First-principles data

Task: estimate the r2SCAN+SOC result for FeCo4Al (space group C2/m).
Answer: magnetic anisotropy constant 0.39 MJ/m³, magnetic anisotropy energy 0.033 meV per magnetic atom, magnetic anisotropy field 0.60 T, magnetic hardness parameter 0.43, bound on the energy product 498 kJ/m³ and spin magnetisation 1.64 T

Task: estimate the DFT-r2SCAN result for Cu3Al (space group Pnma).
Answer: reflectance (450 nm) 41 %, reflectance (550 nm) 73 %, reflectance (633 nm) 82 % and reflectance (650 nm) 82 %

Task: estimate the DFT-r2SCAN result for Mg4CuAu3 (space group R-3m).
Answer: mean Bader basin volume (Mg) 5.7 Å³, mean Bader basin volume (Cu) 21.1 Å³ and mean Bader basin volume (Au) 30.6 Å³

Task: estimate the r2SCAN+rVV10 result for stannite Ag2CdSnSe4.
Answer: mean Bader basin volume (Ag) 23.7 Å³, mean Bader basin volume (Cd) 22.3 Å³, mean Bader basin volume (Sn) 21.8 Å³ and mean Bader basin volume (Se) 32.2 Å³